{"compound": "B1 MgO(100)/trigonal La2O2Se(0001) heterostructure", "method": "r²SCAN+rVV10 with HSE06 band edges", "valence-band edge of MgO above that of La2O2Se [eV]": -1.40, "conduction-band edge of MgO above that of La2O2Se [eV]": 2.04}
{"compound": "trigonal CaZn2As2(0001)/rhombohedral InSe(0001) heterostructure", "method": "r²SCAN+rVV10 with HSE06 band edges", "valence-band edge of CaZn2As2 above that of InSe [eV]": 1.42, "conduction-band edge of CaZn2As2 above that of InSe [eV]": 1.51}
{"compound": "hexagonal Si3N4(10-10)/tetragonal ZnSnP2(110) heterostructure", "method": "r²SCAN+rVV10 with HSE06 band edges", "valence-band edge of Si3N4 above that of ZnSnP2 [eV]": -1.62, "conduction-band edge of Si3N4 above that of ZnSnP2 [eV]": 2.45}
{"compound": "Fm-3m CeO2(110) on P-43m Cu3VS4(110)", "method": "r²SCAN+rVV10 with HSE06 band edges", "valence-band edge of CeO2 above that of Cu3VS4 [eV]": -2.08, "conduction-band edge of CeO2 above that of Cu3VS4 [eV]": -0.602}